| compound | symmetry | case | theory | result |
|---|---|---|---|---|
| HfMn₂Ga₄ | Immm, orthorhombic | - | hybrid DFT (HSE06) | electronic density of states near the Fermi level (within about 0.2 eV) 0.388 states/eV per atom; near-EF spin polarization -36.41 %; largest local magnetic moment (spin contribution) 4.131 Bohr magnetons |
| Sc₃TeS₂ | P3̄m1, trigonal | at p = 3 GPa | rev-vdW-DF2 | electronic density of states near the Fermi level (within about 0.4 eV) 0.586 states/eV per atom |
| Cs₂NaVI₆ | P3̄m1, trigonal | - | DFT (PBEsol) | average volume per atom 41 Å^3/atom |
| Nb₃VSe₁₀ | Pm, monoclinic | (001)-plane biaxial strain: -1% | r2SCAN+D3(BJ) | average volume per atom 25 Å^3/atom |